Computed values

According to r2SCAN+rVV10, an isolated HfO2(111) slab of 8 cation planes constructed from the rhombohedral R3 phase (planes indexed in a 5.1 Å × 5.1 Å × 5.1 Å cell, no surface passivation, +/− faces refer to the polarization as cleaved) (remark: not checked against measurements; the film left that phase as it relaxed, and what it became depends on the search) has a surface excess stress per side of the slab, parallel to the 7.13 Å cell axis (negative if compressive) of -3.43 N/m, an excess in-plane normal force per unit width per face perpendicular to the 7.13 Å cell edge (positive in tension) of -0.30 N/m and a magnitude of the excess stress σ_xy per face (x along the 7.13 Å cell edge) of 2.24 N/m.